Calculated properties

compound  space group  case  theory  density of states within about 0.2 eV of the Fermi level [states/eV per atom]  energy relative to the unstrained cell [meV/atom]  mean in-plane stress, positive in tension [GPa]
Cu2Se3  Cmcm  (010) biaxial strain, ε = +2.4%  r2SCAN+rVV10  0.488  5.010  1.586